Computed values

HfZr2C2N (space group P3m1); PET-OMAD-S (machine-learned potential); elastic stiffness coefficient c44 179.5 GPa; Poisson's ratio (Hill) 0.219; polycrystalline longitudinal elastic wave velocity vl 7.003 km s⁻¹; transverse acoustic velocity vT in polycrystalline form 4.199 km s⁻¹; Debye temperature derived from elastic moduli 599.7 K
B2 NiAl (space group Pm-3m); PBEsol; elastic stiffness coefficient c44 129.0 GPa; Poisson's ratio (Hill) 0.305; polycrystalline longitudinal elastic wave velocity vl 6.767 km s⁻¹; transverse acoustic velocity vT in polycrystalline form 3.584 km s⁻¹; Debye temperature derived from elastic moduli 525.0 K [experiment: C44 116.8 GPa (single crystal), Poisson's ratio 0.31 (CsCl type (B2))]
In2GaP3 (space group I-4m2); PET-OMAD-S (machine-learned potential); elastic stiffness coefficient c44 44.74 GPa; Poisson's ratio (Hill) 0.288; Vickers hardness (empirical model) 5.167 GPa; polycrystalline longitudinal elastic wave velocity vl 4.991 km s⁻¹; transverse acoustic velocity vT in polycrystalline form 2.725 km s⁻¹; Debye temperature derived from elastic moduli 315.6 K
intermetallic CdAg (space group Pm-3m), on the lattice of MgAg; PBEsol; elastic stiffness coefficient c44 64.91 GPa; Poisson's ratio (Hill) 0.402